{"formula": "monoclinic O2Zr", "case": "Ge(Zr)-V(O) pair, O site (3 × Zr, 2.05–2.16 Å), q = 0", "xc": "r2SCAN", "remark": "such values missed their lab check", "initial-state O 1s BE shift vs. pristine bulk (one atom, 5.0 Å from defect center) [eV]": -0.28, "initial-state O 1s BE shift vs. pristine bulk (one atom, 5.1 Å from defect center) [eV]": 0.44}
{"formula": "amorphous In-Zn-O with In:Zn = 5:1", "case": "O atom (neighbours Zn at 1.95 Å (which has 4 O), In at 2.06 Å (5 O), In at 2.13 Å (6 O)), defect-free, melt-quenched sample 2", "xc": "r2SCAN ΔSCF", "remark": "not checked against measurements; a learned potential made the glass", "O 1s core-level binding energy shift relative to the O average in the defect-free film [eV]": -0.64}